Crystal; Space group; Functional; Remark; Result; expt.
ScFeO3; R32; MACE-MPA-0 (machine-learned potential); not the ground state; "G_H 68.27 GPa; Hill Young's modulus E_H 180.9 GPa; elastic constant C11 285.1 GPa; elastic constant C12 145.2 GPa; elastic constant C13 116.6 GPa; elastic constant C33 238.8 GPa"; -
cubic CdTe; -; PBEsol; -; "G_H 13.89 GPa; Hill Young's modulus E_H 37.48 GPa; elastic constant C11 52.60 GPa; elastic constant C12 35.92 GPa; elastic constant C44 19.55 GPa; Poisson's ratio (Voigt–Reuss–Hill average) 0.349"; shear modulus 13.9 GPa (polycrystal), Young's modulus 38 GPa (polycrystal, 298 K), C11 53.51 GPa (zincblende, 298 K), C12 36.7 GPa (cubic), C44 20.18 GPa (zinc blende, 298 K), Poisson's ratio 0.41 (zincblende)
In2AlAs2Sb; P3m1; PET-OMAD-S (machine-learned potential); -; "G_H 24.16 GPa; Hill Young's modulus E_H 62.67 GPa; elastic constant C11 85.45 GPa; elastic constant C12 34.57 GPa; elastic constant C13 30.79 GPa; elastic constant C33 101.2 GPa"; -
Zn3Ga2GeO8; Cm; SevenNet-0 (machine-learned potential); -; "G_H 47.89 GPa; Hill Young's modulus E_H 130.5 GPa; largest normal-mode wavenumber at the simulation cell's Brillouin-zone center 673.4 cm-1; Poisson's ratio (Voigt–Reuss–Hill average) 0.363; speed of sound (longitudinal, polycrystalline) 6.246 km s⁻¹; isotropic aggregate V_S 2.898 km s⁻¹"; -
InGaSSe; R3m; PET-OMat-S+D3(BJ) (machine-learned potential); -; "G_H 12.26 GPa; Hill Young's modulus E_H 32.01 GPa; elastic constant C11 73.00 GPa; elastic constant C12 20.73 GPa; elastic constant C13 8.15 GPa; elastic constant C33 40.66 GPa"; -
W₃S₃TeSe₂; Cm; PET-OMAD-S+D3(BJ) (machine-learned potential); -; "G_H 54.54 GPa; Hill Young's modulus E_H 133.9 GPa; Poisson's ratio (Voigt–Reuss–Hill average) 0.227"; -
Cd₄SO₃; Pm3̄m; MACE-MPA-0 (machine-learned potential); -; "G_H 40.91 GPa; Hill Young's modulus E_H 109.8 GPa; largest normal-mode wavenumber at the simulation cell's Brillouin-zone center 352.3 cm-1; Poisson's ratio (Voigt–Reuss–Hill average) 0.342; speed of sound (longitudinal, polycrystalline) 4.867 km s⁻¹; isotropic aggregate V_S 2.388 km s⁻¹"; -
CuAu-type In₀.₅Ga₀.₅P; -; PBE; -; "G_H 38.88 GPa; Hill Young's modulus E_H 97.75 GPa; largest normal-mode wavenumber at the simulation cell's Brillouin-zone center 331.1 cm-1; excess enthalpy over a mechanical mixture of F4̄3m InP and F4̄3m GaP 24.93 meV/atom; Poisson's ratio (Voigt–Reuss–Hill average) 0.257; speed of sound (longitudinal, polycrystalline) 5.234 km s⁻¹"; -